Crystal & Symmetry & Functional & Bulk modulus [GPa] \\
\hline
CaAgIn & I4/mmm & PET-OMat-S (machine-learned potential) & 41 \\
Ga3Al2P4Sb & R3m & GFN1-xTB (tight binding) & 67 \\
RhNi7 & Fm-3m & PET-OMat-S (machine-learned potential) & 200 \\
trigonal Al1 As2 Ga2 P1 & P3m1 & GFN1-xTB (tight binding) & 59 \\